Simulation summary

crystal, space group, functional, remark, energy of mixing from Ge3S5Te and Zr3S5Te in the P31m structure [meV/atom]
monoclinic ZrGe2S5Te, Cm, HSE06, doubtful: it includes the strain energy of another functional's geometry, 46.14